## LaZr$_{2}$Zn$_{9}$ [R-3m]
r²SCAN results
heat of formation: -0.36 eV per atom

## NpAs2 [P4/nmm]
r²SCAN results
heat of formation: -0.93 eV per atom